Computed values

BeMg₃STe₃ (Cm, no. 8) was studied in PBEsol, where its hole mass (harmonic mean over directions) equals 0.431 m_e, its shear modulus (Hill average) equals 17.27 GPa, its Young's modulus (Hill average) equals 46.05 GPa, its Poisson's ratio (Hill average) equals 0.333 and its longitudinal speed of sound in a polycrystal equals 4.275 km/s.

Within r2SCAN, AsIn₄N₃ (P3m1, no. 156) is found to have a lattice constant a of 3.691 Å, a lattice constant c of 12.38 Å, a density of 6.550 g/cm³ and a mean distance to the nearest neighbour of 2.221 Å.

TaSnSe2 (P-6m2) (-0.75% uniaxial strain along [1-100]) was studied in r2SCAN, where its lowest optical phonon at the zone centre (negative if imaginary) equals 31.99 cm⁻¹.

Within HSE06, scandium lead germanide (Sc₂PbGe) (Pm, no. 6) is found to have a density of states within about 0.4 eV of the Fermi level of 0.434 states/eV per atom, a highest zone-centre vibration of the computed cell of 242.4 cm⁻¹ and an energy of mixing from ScPb and ScGe in the Cmcm structure of 81.02 meV/atom.

Within LDA, CsInO₄RbTl (P2/m, no. 10) is found to have a mean electronic relative permittivity of 4.882 and a long-wavelength refractive index (mean over directions) of 2.210.

cadmium zinc telluride (CdZn₂Te₃) (Cm, no. 8) was studied in PBEsol (remark: doubtful), where its mean electronic relative permittivity equals 9.097 and its long-wavelength refractive index (mean over directions) equals 3.016.

intermetallic WPd₂ (Immm, no. 71) (under biaxial strain of +3% in the (001) plane) was studied in r2SCAN, where its longest distance from Pd to its first shell of neighbours equals 2.835 Å and its strain normal to the (001) plane equals -1.901 %.

Within PBEsol, AsBaMg₂P₃Sr₃ (Cm, no. 8) is found to have a calculated band gap of 1.04 eV.

intermetallic TiAgAl₆ (P4/mmm, no. 123) (in the TiCuAl₆ lattice) was studied in HSE06, where its calculated band gap equals 0.00 eV.

PtMn (P4/mmm) (+1.5% biaxial strain in the (110) plane) was studied in WC, where its net moment equals 0.00 μB/atom.

intermetallic ZrAg₂In (P4mm, no. 99) was studied in SCAN, where its calculated band gap equals 0.00 eV.

Within PBEsol, PbSSe₄Zn₄ (R3m, no. 160) (in the CdZn₄SSe₄ lattice) is found to have a calculated smallest direct gap of 1.192 eV.

Within HSE06, AlB2-type B₂Sc (under biaxial strain of +0.8% in the (0001) plane) is found to have a density of states within about 0.2 eV of the Fermi level of 0.218 states/eV per atom, a mean Fermi velocity of 7.426 10⁵ m/s, an energy relative to the unstrained cell of 2.222 meV/atom and a mean in-plane stress, positive in tension of 4.401 GPa.

Within r2SCAN, intermetallic Mn₂VAl₃ (P4/mmm, no. 123) is found to have a lowest optical phonon at the zone centre (negative if imaginary) of 136.7 cm⁻¹.

francium potassium fluoride (FrKF₂) (R-3m, no. 166) (under biaxial strain of -2.4% in the (0001) plane) was studied in CAM-B3LYP, where its calculated smallest direct gap equals 10.27 eV.

Within HSE06+D3, Mg2In2S2Se3 (P-3m1) is found to have a lowest optical phonon at the zone centre (negative if imaginary) of 25.63 cm⁻¹.